Q: What does DFT-r2SCAN give for Mg₂PtZn (Pmmn)?
A: The formation energy is -0.56 eV/atom.

Task: estimate the r2SCAN+rVV10 result for SrZn₂Sb₂ (Pnma).
Answer: formation energy -0.57 eV/atom

Q: What does DFT-r2SCAN give for LaRhCuSi₂ (I4̄m2)?
A: The formation energy is -0.80 eV/atom.

Q: What does DFT-r2SCAN give for Cu₂CoGeSe₄ (I4̄)?
A: The formation energy is -0.33 eV/atom.